Calculated properties

DFT (r2SCAN) gives tetragonal SrAg₄Sn₂ (P4₂/mnm) a real permittivity ε′ at 633 nm of -4.4 and an absorptive part ε2 of the complex permittivity for 633 nm light of 19.
r2SCAN+rVV10 gives monoclinic C₁₆H₁₀N₄O₄PbS₂ (P2/c) a N–H nearest-neighbor distance of 1.02 angstrom, a C–H nearest-neighbor distance of 1.08 angstrom, a C–O nearest-neighbor distance of 1.27 angstrom, a C–N nearest-neighbor distance of 1.32 angstrom, a C–C nearest-neighbor distance of 1.38 angstrom and a C–S nearest-neighbor distance of 1.74 angstrom.
r2SCAN+rVV10 predicts that hexagonal K₃Bi (P6₃cm) has an electric field gradient Vzz at Bi of 6.34 ×10²¹ V/m², an asymmetry parameter η of the Bi EFG tensor of 0.07, an absolute value of the nuclear quadrupole coupling constant of bismuth of 64.7 MHz and a Bi NQR frequency ν_NQR (highest line) of 10.8 MHz.
hybrid DFT (HSE06) gives monoclinic RbTcH₂Br₈ (C2/m) a calculated energy gap of 0.0 eV.
DFT (r2SCAN) gives monoclinic Na₃Li₂SbO₅ (C2/m) a Sb 5s orbital occupancy per atom of 0.7, a DOS-weighted average of E − E_VBM over occupied Sb 5s states of -7.14 eV, a Sb 5p orbital occupancy per atom of 1.1, a DOS-weighted average of E − E_VBM over occupied Sb 5p states of -3.73 eV, an O 2p orbital occupancy per atom of 5.2 and a DOS-weighted average of E − E_VBM over occupied O 2p states of -1.48 eV.
r2SCAN+rVV10 gives monoclinic AlSnBrCl₄ (C2/m) an average volume of aluminum atoms by Bader partitioning of 4.6 Å3, an average volume of tin atoms by Bader partitioning of 24.4 Å3, an average volume of bromine atoms by Bader partitioning of 38.8 Å3 and an average volume of chlorine atoms by Bader partitioning of 35.5 Å3.
DFT (r2SCAN) gives monoclinic La₆Pt₂AuN (P2₁/c) an Au 5d orbital occupancy per atom of 9.5, an Au 5d-band center vs. EF (occupied states) of -5.39 eV, a N 2p orbital occupancy per atom of 3.9 and a N 2p-band center vs. EF (occupied states) of -3.06 eV.
r2SCAN+U gives monoclinic FeB₄O₇ (P2₁/m) a Pugh ratio (K/G) of 1.89, a longitudinal sound velocity vL of 10.2 km/s, a shear wave velocity of 5.66 km/s, an average elastic wave velocity vm of 6.30 km/s, a Debye temperature θD of 950 K and a minimum lattice thermal conductivity of 3.1 W/(m·K).
DFT (r2SCAN) predicts that monoclinic Mg₈Ni₂Rh (C2/m) has an elastic constant C44 of 38.4 GPa, an elastic constant C55 of 9.2 GPa, an elastic constant C66 of 48.9 GPa, an elastic constant C15 of -13.4 GPa, an elastic constant C25 of 8.8 GPa and an elastic constant C35 of 2.2 GPa.
r2SCAN+rVV10 predicts that orthorhombic RbGdMgSe₃ (Cmcm) has a largest sphere-integrated spin magnetisation of 6.99 μ_B and an altermagnetic stabilisation energy, min E_other − min EAM of -1.5 meV per magnetic atom.
r2SCAN+U+rVV10 gives monoclinic KBiCrCl₆ (C2/c) a Cr–Cl nearest-neighbor distance of 2.41 angstrom, a Bi–Cl nearest-neighbor distance of 2.63 angstrom and a K–Cl nearest-neighbor distance of 3.06 angstrom.
DFT (r2SCAN) predicts that hexagonal Mg₃CuAl₃Ge₂ (P6̄2m) has a bulk modulus B0 of 77 GPa.